crystal	space group	system	theory	remark	equilibrium activation energy of diffusion by Si vacancies, from its most stable site (Ru-rich) [eV]	equilibrium activation energy of diffusion by Si vacancies, from its most stable site (Si-rich) [eV]
RuSi	Pm-3m	dissolved Ti, rich limits set by the pure elements or spontaneous vacancies, ignoring other compounds	r2SCAN meta-GGA	this method missed its lab check	4.04	4.31